Task: estimate the r2SCAN+rVV10 result for the reaction C3H7* → H* + C3H6(g) (β-hydride elimination; the group's β H atom goes to a surface Ge atom that is two bonds from its site) at the two atoms of one dimer (Ge-C3H7 and Ge-H) on Ge-terminated Si(001)-2×1, otherwise clean (periodic cell with a 2.36 nm² cross section).
Answer: H-Ge distance at the transition state (a bond that the reaction forms) 1.61 Å, C-H distance at the transition state (a bond that the reaction breaks) 1.97 Å, Ge-C distance at the transition state (a bond that the reaction breaks, shorter of two) 2.20 Å, Ge-C distance at the transition state (a bond that the reaction breaks, longer of two) 3.12 Å and lower bound on the transition state's imaginary frequency 464 cm-1